First-principles data

Compound & Symmetry & Case & Theory & Remark & Result \\
\hline
In$_3$GaN$_3$As(11$\bar{2}$0) & P3m1 & 5.4 Å film & r²SCAN+rVV10 & - & EA 4.70 eV \\
Ga$_2$Al$_4$AsPSb$_4$ & P3m1 & - & PET-OMat-S+D3(BJ) (machine-learned potential) & - & formation energy per atom -0.16 eV/atom \\
ScAlN2 & C2/m & (010) surface, 4.5 Å film & DFT (PBEsol) & - & surface energy σ 3.16 J/m² \\
Cu & - & silver on a lattice site (Ag$_\text{Cu}$), 1 in 27 & r2SCAN meta-GGA & - & substitution energy 0.54 eV \\
TiSnO$_4$(100) & Cmmm & 10.0 Å film & HSE06 hybrid DFT & - & calculated bandgap energy 2.49 eV \\
InGa$_3$As$_3$Sb(010) & Cm & 4.2 Å film & DFT (PBEsol) & - & calculated E$_g$^dir 1.625 eV \\
FePTe$_3$ & - & neutral phosphorus vacancy (V$_\text{P}$) in a sheet, 30-atom cell & r2SCAN meta-GGA & doubtful & vacuum work function 4.53 eV \\
NaInF$_4$ & R$\bar{3}$m & calcium atom occupying an indium lattice site (Ca$_\text{In}$), 1 in 4 & DFT (PBEsol) & - & substitution energy -1.10 eV \\
Al$_5$P$_2$As$_3$(11$\bar{2}$0) & R3m & 4.0 Å film & r2SCAN meta-GGA & - & calculated E$_g$^dir 2.533 eV \\
BiTaO$_4$(110) & I4$_1$/amd & 8.0 Å film & revPBE & - & ionisation energy 7.14 eV \\
TaVH & Fdd2 & - & DFT (PBE) & - & formation energy per atom -0.11 eV/atom \\
TiNiSi-type MnCoSi(100) & - & 5.7 Å film & DFT-LDA & - & vacuum work function 3.94 eV \\